At the DFT (PBEsol) level, ordered In<sub>0.75</sub>Al<sub>0.25</sub>As (R3m, no. 160) ((0001)-plane biaxial strain: -2.4%) shows a strain perpendicular to the (0001) plane of 1.473 %.